First-principles data

Task: estimate the RPBE//r2SCAN+rVV10 result for the reaction O-InCl2* + Sb(SiMe3)3 → O-InCl(Sb(SiMe3)2)* + SiMe3Cl (ligand swap with a co-reactant; following O-H* + InCl3 → O-InCl2* + HCl; the grafted In is bonded to one O and one OH of the surface) on α-cristobalite SiO2(101) with 4.9 single silanols per nm² (1.63 nm² cell) (remark: not checked against measurements).
Answer: pre-reaction adsorption energy, negative when bound -0.32 eV, energy of reaction between isolated reactants and isolated products -0.80 eV, reaction energy excluding product desorption (separated reactants to adsorbed products) -0.60 eV and product desorption energy -0.20 eV